First-principles data

## ClIrLa in P-3m1
r2SCAN+rVV10 results
lowest plasma frequency of any direction: 0.40 eV
highest plasma frequency of any direction: 1.18 eV
root-mean-square Fermi velocity: 1.95 10⁵ m/s
resistivity times mean free path: 124.0 10⁻¹⁶ Ω m²
resistivity times mean free path, along the best axis: 86.1 10⁻¹⁶ Ω m²
spin polarisation of the current, negative for the minority spin: 0.00 %

## Ta<sub>3</sub>W in P4/mmm
DFT-r2SCAN results
lowest plasma frequency of any direction: 4.46 eV
highest plasma frequency of any direction: 7.56 eV
plasma frequency along a: 7.56 eV
plasma frequency along b: 7.56 eV
plasma frequency along c: 4.46 eV
root-mean-square Fermi velocity: 5.61 10⁵ m/s

## AgNiO3 in Cmmm
DFT-r2SCAN results
lowest plasma frequency of any direction: 1.76 eV
highest plasma frequency of any direction: 2.12 eV
plasma frequency along a: 1.76 eV
plasma frequency along b: 1.81 eV
plasma frequency along c: 2.12 eV
root-mean-square Fermi velocity: 2.51 10⁵ m/s

## Fe3Si4B in I4/mcm
DFT-r2SCAN results
lowest plasma frequency of any direction: 1.42 eV
highest plasma frequency of any direction: 2.59 eV
plasma frequency along a: 2.59 eV
plasma frequency along b: 2.59 eV
plasma frequency along c: 1.42 eV
root-mean-square Fermi velocity: 2.92 10⁵ m/s